Calculated properties

DFT-r2SCAN predicts that Cu substituting for Ag (6-fold site) in LaAg5 (space group P6/mmm) (1 in 30) has a substitution energy of 0.2 eV.
r²SCAN+rVV10 predicts that Ga substituting for Hf in HfS3 (space group P21/m) (1 in 8) has a substitution energy of 5.1 eV.
DFT-r2SCAN predicts that a vanadium dopant on a Zr site (13-fold site) in tetragonal Zn2AgZr3 (space group P4/mmm) (sublattice concentration 1/12) (remark: doubtful: it includes the strain energy of another functional's geometry) has a substitution energy of 0.8 eV.
MACE-MPA-0 (machine-learned potential) predicts that Zr substituting for Sc (next to 3 Ge, 10 Sc and 2 Te) in Sc10Ge3Te3 (space group P-62m) (1 in 20) has a substitution energy of 0.3 eV.
DFT-HSE06 gives As substituting for Ge (site 1 of 3) in ZrTiNi2Ge4 (space group P4mm) (1 in 16) a substitution energy of -0.4 eV.
DFT-r2SCAN gives a Se dopant on a P site (site 2 of 3) in orthorhombic In7P3As3Sb (space group Imm2) (sublattice concentration 1/6) a substitution energy of 0.2 eV.
DFT-r2SCAN gives a Si dopant on a Ge site (3-fold site) in monoclinic Hf3Co2Ge4 (space group C2/m) (sublattice concentration 1/16) (remark: doubtful: the cells may be in different spin or electronic states, so their differences needn't come from the stated change) a substitution energy of -1.2 eV.
SevenNet-0 (machine-learned potential) gives a Ga dopant on a Si site in tetragonal Ca2GeSiN4 (space group I-4) (sublattice concentration 1/4) a substitution energy of 2.7 eV.
r²SCAN+rVV10 predicts that a Si dopant on an Al site in tetragonal AlIn4P4As (space group I-4m2) (sublattice concentration 1/5) (remark: doubtful) has a substitution energy of 2.1 eV.
DFT-HSE06 predicts that a Zn dopant on an Al site in tetragonal AlRh9V2 (space group P4/mmm) (sublattice concentration 1/4) has a substitution energy of 1.7 eV.
r²SCAN+SOC predicts that a Hf dopant on a Zr site (6-fold site) in monoclinic Zr3Sc2C4 (space group C2/m) (sublattice concentration 1/9) has a substitution energy of -0.1 eV.
DFT-r2SCAN gives Au substituting for Ag (11-fold site) in La2Ag3Cu2 (space group C2/m) (1 in 12) a substitution energy of -0.9 eV.